Calculated properties

With HSE06 on r2SCAN geometries, we obtain for an O atom (bonded to 3 Ga at 1.84 to 1.95 Å) in amorphous In-Ga oxide (In:Ga = 1:5) (defect-free, quenched sample 6) (remark: such values missed their lab check; a learned potential made the glass) a ¹⁷O quadrupolar coupling constant C_Q of 5.60 MHz.
With HSE06 on r2SCAN geometries, we obtain for an O atom (bonded to 1 Ga and 3 Zn at 1.88 to 2.07 Å) in amorphous Ga-Zn oxide (Ga:Zn = 1:5) (defect-free, quenched sample 5) (remark: such values missed their lab check; a learned potential made the glass) a ¹⁷O quadrupolar coupling constant C_Q of -2.76 MHz.